- elpasolite Cs₂NaYBr₆, -0.8% biaxial strain in the (001) plane: rSCAN effective mass of electrons 1.28 m_0
- Pt₃Cu₃Ga₂ (space group Pmmm): GGA-PBEsol density of electronic states g(E) within roughly 0.2 eV on either side of the Fermi level 0.253 states/eV per atom, isotropic shear modulus μ (Hill approximation) 71.91 GPa, Young's modulus (Voigt–Reuss–Hill average) 192.7 GPa, ν_VRH 0.340, longitudinal acoustic velocity (polycrystalline average) 4.579 km s⁻¹, aggregate shear-wave velocity V_S 2.254 km s⁻¹
- Mg₂ZrMnN₄ (space group P2/m), on the lattice of Mg2ZrTiN4: GGA-PBEsol maximum spin magnetic moment on a single atom 2.752 μ_B
- Sr₂TaNO₃ (space group Immm): BEEF-vdW (remark: doubtful) effective mass of electrons 0.27 m_0
- ordered HfSe₀.₇₅S₀.₂₅ (space group C2): Hartree-Fock volume 20.2 Å³/atom
- Rb3FeO4 (space group I4/mmm): GGA-PBEsol (remark: doubtful) hole effective mass m_h* harmonically averaged over directions 2.249 m_0
- ordered CdSe₀.₇₅Te₀.₂₅ (space group Cm), +2.4% biaxial strain in the (100) plane: LDA (remark: doubtful: the gap is so narrow that the bands may be crossed or inverted) theoretical lowest direct band-gap energy E_dir 0.131 eV
- Y₂ScAlO₆ (space group R3̄), +0.8% uniaxial strain along [0001]: SevenNet-l3i5 (machine-learned potential) volume 11.8 Å³/atom